Simulation summary

Compound & System & Functional & Remark & C_Q(¹¹⁵In) [MHz] \\
\hline
reduced-density amorphous InGaZnO4 (ρ = 5.24 g cm⁻³) & In atom (bonded to 5 O; to 6 O without the defect; 2.78 Å from the defect) at an O vacancy (charge 0; the missing O was bonded to 3 In and 1 Zn; nearest metals In at 1.5 Å, In at 2.0 Å, Zn at 2.8 Å, In at 2.8 Å and In at 3.3 Å) & HSE06 on r2SCAN geometries & such values missed their lab check, which had only other elements; a learned potential made the glass & 296 \\